* antipolar orthorhombic (Pbca) ZrO2 with Al on 6.25% of the cation sites, compensating vacancies on 1.56% of the O sites and uncompensated vacancies on 3.12% of the O sites, stress-free, one quasi-random Zr30Al2O61 cell: r2SCAN+rVV10 (remark: not checked against measurements) E − E_Pca2_1 20.4 meV per formula unit
* NH$_{2}$/NH-terminated β-Si$_{3}$N$_{4}$(0001) (6.0 NH$_{2}$ nm⁻², 6.0 NH nm⁻²), band of the wag of NH2 bonded to Hf and Si (mixed with the twist of NH2 bonded to Hf and Si; the higher in wavenumber of 2 such; one mode per cell) at the reacting site after the step N-HfCl3* + NH3 → N-HfCl2(NH2)* + HCl (earlier: HfCl4 binds at N-H and loses Cl as HCl), in-plane cell area of 1.5 nm²: r2SCAN+rVV10 (remark: not checked against measurements; the product may have lower forms) IR band intensity per simulation cell (electric field along the surface normal) 17 km/mol
* La at Zr's lattice site in an m-ZrO$_{2}$(010) stack between TiN(001) electrodes, 2.7 Å from the outermost atomic plane of the electrode at interface 1, coordinated by 1 N and 6 O, 9.2×10¹³ cm⁻²: DFT-PBEsol (remark: one site in one model; the oxide holds a little charge at the Fermi level; only its sign was checked against measurements) shift of the metal/oxide barrier for electrons (positive toward higher effective work function) 0.02 eV
* elementary step RuO(OH)* + * → RuO* + OH* on Al-terminated RuAl(100): harmonic transition-state theory on optB88-vdW//rev-vdW-DF2 (remark: the same calculation in rev-vdW-DF2 missed its lab check on barriers) log10 of the forward rate coefficient in s⁻¹ at 200 °C 7.1, log10 of the forward rate coefficient in s⁻¹ at 300 °C 8.0, log10 of the forward rate coefficient in s⁻¹ at 400 °C 8.7, log₁₀(k_−1/s⁻¹), reverse step, per site with θ = 1 for each reacting adsorbate, T = 300 °C 8.2
* zinc oxide (ZnO), Sn–Mg complex (Sn$_{Zn}$–Mg$_{Zn}$), charge +2, atom: Sn with 4 O at 1.97 to 1.99 Å, part of the defect: PBEsol ΔSCF on r2SCAN geometries (remark: such values missed their lab check, which had only other elements) Sn 3d core-level shift with respect to Sn_Zn in the +2 charge state 0.00 eV
* silicon carbide (SiC) [#186], polytype 4H, unconfined compression, loading axis [0001]: RPBE compressive load per unit instantaneous area at 0.8% axial shortening 4.16 GPa, compressive load per unit instantaneous area at 2% axial shortening 10.6 GPa, compressive load per unit instantaneous area at 4% axial shortening 21.7 GPa, compressive load per unit instantaneous area at 6% axial shortening 33.1 GPa, compressive load per unit instantaneous area at 8% axial shortening 44.7 GPa, compressive load per unit instantaneous area at 10% axial shortening 56.2 GPa
* wurtzite AlN with Mg on 8.33% of the cation sites and Hf on 8.33% of the cation sites, stress-free, one quasi-random Al40Mg4Hf4N48 cell, single domain: DFT (LDA) (remark: not checked against measurements) elastic tensor component C$_{11}$ 349 GPa, elastic tensor component C$_{12}$ 146 GPa, elastic tensor component C$_{13}$ 122 GPa, elastic tensor component C$_{33}$ 290 GPa, elastic tensor component C$_{44}$ 104 GPa
* H-terminated Si(001)-(2×1) under +1.5% biaxial strain, reaction Si2H6(g) + H* → SiH3* + SiH4(g) (exchange with a surface group; the molecule's Si atom gives one of its own H atoms to the leaving group, and takes the surface's) at a surface Si atom, A = 2.44 nm² per surface cell: transition-state theory on ωB97M-V//r2SCAN+rVV10 with a CCSD(T) cluster correction (remark: not checked against measurements) base-10 logarithm of the rate constant (s⁻¹) at 800 °C, with the adsorbed state as the initial state 3.1, base-10 logarithm of the rate constant (s⁻¹) at 1000 °C, with the adsorbed state as the initial state 4.6
* O interstitial in an Pt(111)/amorphous HfO$_{2}$/Pt(111) stack, interface 1, 2.9 Å on the electrode side, density per area 9.9×10¹³ cm⁻²: LAK (remark: one site in one model; run without spin; only its sign was checked against measurements) shift of the metal/oxide barrier for electrons (positive toward higher effective work function) 0.00 eV
* N on O's site in amorphous Ga-Zn oxide (Ga:Zn = 1:1), at an O site originally bonded to Ga at 1.83 Å, Zn at 1.97 Å, Zn at 2.07 Å, Zn at 2.31 Å, Fermi level at the conduction band minimum, against ½N2 and ½O2: DD-PBE0 (remark: a learned potential made the glass; not checked against measurements, and a related check on crystals missed; a single hole may be bound too weakly; one site in one model) ΔE$_{f}$ (charge 0) 4.78 eV
* the aqueous cleavage of the Si-N bond of Si(NHSiH3)2(OH)-NHSiH3 (a cluster model of silicon nitride) by water (helped by H2SO4), 3 further explicit waters, etchant at 1 mol/L, its parts already together, an alternative to the lowest path found, associative path: LC-ωPBE-D3(BJ)/SMD//B3LYP-D4 (remark: this method missed its lab check; ωB97M-V's Si-N barriers are far below those from measured etch rates) ΔG‡(25 °C, largest rise from reactants or any earlier minimum) 32.8 kJ/mol
* hydroxylated m-ZrO$_{2}$($\bar{1}$11) surface (4.5 bridging OH/nm²), reaction [C4H9S]* + Ru(tmm)(CO)3 → [C4H9S]Ru(tmm)(CO)2* + CO (Ru(tmm)(CO)3 = tricarbonyl(trimethylenemethane)ruthenium) at a full inhibitor layer of butanethiol (bound by BuSH + OH* → C4H9S* + H2O; 3.0 per nm²), 10 Pa gas pressure, 1.33 nm² cell: transition-state theory on r2SCAN+rVV10 (remark: not checked against measurements; an unconfirmed saddle; with estimated vibrations) log10 of the net turnover frequency in s⁻¹ at 150 °C, neglecting competing reactions -12.4, log10 of the net turnover frequency in s⁻¹ at 250 °C, neglecting competing reactions -10.2, log10 of the net turnover frequency in s⁻¹ at 350 °C, neglecting competing reactions -8.6
* Cl in place of one Si atom in the top plane of the Si-terminated C49-TiSi2(021) surface, axes a < c < b, Cl relaxes off the site: RPBE on rescaled rev-vdW-DF2 geometries (remark: the same calculation in rev-vdW-DF2 missed its lab check on pure metals; the real surface would probably be partly covered by its own adatoms) substitutional formation energy E$_{f}$ (μ_Cl from gaseous HCl minus 1/2 H$_{2}$, μ_Si from bulk solid Si) -1.10 eV, segregation energy relative to the equivalent site 5.4 Å below the surface (negative if this site is favored) -4.30 eV
* PtYSi [#62], geometry optimized at the r²SCAN level, axis convention b < a < c: LAK Fermi velocity averaged over the Fermi surface 5.96 ×10⁵ m/s
* gaseous bis(1-dimethylamino-2-methyl-2-propoxo)germanium (Ge(dmamp)2), C atom (bonded to 3 H and N; the higher in binding energy of 2 such; one of 2 alike), isolated molecular species: r2SCAN on r2SCAN+rVV10 geometries Q$_{Bader}$ of C (ground state) 0.28 e, Bader charge of C with the core hole (hole charge included) -0.79 e
* HfO$_{2}$, tetragonal, S.G. P42/nmc, 6.25% of cation sites occupied by Si, ε$_{xx}$ = ε$_{yy}$ = +3% referred to the polar phase's (001) plane, this phase's own lowest-energy orientation, one SQS realization, Hf$_{30}$Si$_{2}$O$_{64}$: r2SCAN+rVV10 (remark: the tetragonal cell is distorted, and is tetragonal only on average) average Z*$_{Born}$(Si) 3.92 e, average Z*$_{Born}$(Hf) 5.06 e, average Z*$_{Born}$(O) -2.49 e